Si: the Si(001) surface with 2 Sn and 2 H added, structure 906c4e by r2SCAN meta-GGA => energy relative to the starting structure -3.38 eV